Na2PaIrO6 (C2/m) by r²SCAN → formation energy -2.21 eV/atom
Yb2KCsP2 (P4mm) by r2SCAN+rVV10 → formation energy -0.96 eV/atom